When the gas-phase dissociation ZnEt(OiPr)⁻ → ZnEt + OiPr⁻ is calculated with ωB97M-V//ωB97X-D3(BJ) (remark: not checked against measurements; the ion is at best metastable), the dissociation energy at 0 K is 1.90 eV.
When the gas-phase dissociation Zr(MeCp)Me⁺ → Zr(MeCp) + CH3⁺ is calculated with ωB97M-V//ωB97X-D3(BJ) (remark: not checked against measurements; a ground state's spin is unsure), the dissociation energy at 0 K is 7.28 eV.
We ran ωB97M-V//ωB97X-D3(BJ) on the gas-phase dissociation CuCp(NMe3)⁺ → Cu(NMe3) + Cp⁺ (remark: not checked against measurements) and found that its dissociation energy at 0 K is 4.95 eV.
We ran ωB97M-V//ωB97X-D3(BJ) on the gas-phase dissociation Ir(Me-amd)(CO)2⁺ → Ir(CO)2 + Me-amd⁺ (rearranged) (Me-amd: N,N'-dimethylacetamidinato) (remark: not checked against measurements) and found that its dissociation energy at 0 K is 5.10 eV.
We ran ωB97M-V//ωB97X-D3(BJ) on the gas-phase dissociation Rh(OH)⁻ → Rh + OH⁻ (remark: not checked against measurements; a ground state's spin is unsure; spin-contaminated; an atom's spin-orbit lowering may be too small) and found that its dissociation energy at 0 K is 2.44 eV.
When the gas-phase dissociation Co(CO)2(NO)(N2)⁺ → Co(CO)2(N2) + NO⁺ is calculated with ωB97M-V//ωB97X-D3(BJ) (remark: not checked against measurements; spin-contaminated), the dissociation energy at 0 K is 3.71 eV.
We ran ωB97M-V//ωB97X-D3(BJ) on the gas-phase dissociation GaMe2(NHMe)⁻ → GaMe2 + NHMe⁻ (remark: not checked against measurements; the ion is at best metastable) and found that its dissociation energy at 0 K is 2.93 eV.
We ran ωB97M-V//ωB97X-D3(BJ) on the reaction MnH(CO)3⁺(g) → MnH(CO)2(g) + CO⁺(g) (remark: not checked against measurements; a ground state's spin is unsure) and found that its dissociation energy at 0 K is 8.24 eV.
We ran ωB97M-V//ωB97X-D3(BJ) on the gas-phase dissociation SnH3(OiPr)⁺ → SnH3 + OiPr⁺ (rearranged) (remark: not checked against measurements) and found that its dissociation energy at 0 K is -0.01 eV.
When the gas-phase dissociation PhPO3H2⁺ → C6H6O2P⁺ (SMILES O=[P](O)c1ccccc1) + OH (parent molecule: phenylphosphonic acid) is calculated with ωB97M-V//ωB97X-D3(BJ) (remark: not checked against measurements), the dissociation energy at 0 K is 2.71 eV.
When the gas-phase dissociation Mo(MeCp)(CO)(NO)⁻ → Mo(CO)(NO) + MeCp⁻ is calculated with ωB97M-V//ωB97X-D3(BJ) (remark: not checked against measurements; the double hybrid and the other functionals disagree; a ground state's spin is unsure), the dissociation energy at 0 K is 4.41 eV.
When the fragmentation pathway [AlOF]⁺ → AlO + [F]⁺ (gas phase) is calculated with ωB97M-V//ωB97X-D3(BJ) (remark: not checked against measurements), the dissociation energy at 0 K is 13.11 eV.
We ran ωB97M-V//ωB97X-D3(BJ) on the gas-phase dissociation IrCp(C2H4)2⁻ → Ir(C2H4)2 + Cp⁻ (remark: not checked against measurements; the ion is at best metastable) and found that its dissociation energy at 0 K is 1.36 eV.
We ran ωB97M-V//ωB97X-D3(BJ) on the gas-phase dissociation SbH2(NHMe)⁻ → SbH(NHMe)⁻ + H (remark: not checked against measurements; the ion is at best metastable) and found that its dissociation energy at 0 K is 1.23 eV.
When the gas-phase dissociation SnMeCl3⁻ → SnMeCl2 + Cl⁻ is calculated with ωB97M-V//ωB97X-D3(BJ) (remark: not checked against measurements), the dissociation energy at 0 K is 1.95 eV.
We ran ωB97M-V//ωB97X-D3(BJ) on the gas-phase dissociation SeHPh⁺ → SeH + Ph⁺ (remark: not checked against measurements) and found that its dissociation energy at 0 K is 3.11 eV.
When the dissociation of ZrHCl⁻ into ZrH and Cl⁻ in the gas phase is calculated with ωB97M-V//ωB97X-D3(BJ) (remark: not checked against measurements; a ground state's spin is unsure), the dissociation energy at 0 K is 2.80 eV.
We ran ωB97M-V//ωB97X-D3(BJ) on the fragmentation pathway [NbFCl3]⁺ → NbCl3 + [F]⁺ (gas phase) (remark: not checked against measurements) and found that its dissociation energy at 0 K is 14.96 eV.
We ran ωB97M-V//ωB97X-D3(BJ) on the gas-phase dissociation MoH2F2⁺ (rearranged) → MoH2F⁺ (rearranged) + F (remark: not checked against measurements) and found that its dissociation energy at 0 K is 4.62 eV.
When the gas-phase dissociation FCN⁻ → CN⁻ + F (parent molecule: cyanogen fluoride) is calculated with ωB97M-V//ωB97X-D3(BJ) (remark: not checked against measurements), the dissociation energy at 0 K is 1.69 eV.
When the fragmentation pathway [CH2ClBr]⁺ → CHClBr + [H]⁺ (gas phase) is calculated with ωB97M-V//ωB97X-D3(BJ) (remark: not checked against measurements), the dissociation energy at 0 K is 7.10 eV.
When the reaction CoFCl⁺(g) → CoCl⁺(g) + F(g) is calculated with ωB97M-V//ωB97X-D3(BJ) (remark: not checked against measurements), the dissociation energy at 0 K is 2.81 eV.
When the gas-phase dissociation SnCl2(py)⁺ → SnCl2⁺ + pyridine (py: pyridine) is calculated with ωB97M-V//ωB97X-D3(BJ) (remark: not checked against measurements), the dissociation energy at 0 K is 2.75 eV.
We ran ωB97M-V//ωB97X-D3(BJ) on Cl atom loss from the rearranged gas-phase MoCl6⁺ ion to give MoCl5⁺ (remark: not checked against measurements; far from the other functionals) and found that its dissociation energy at 0 K is 1.66 eV.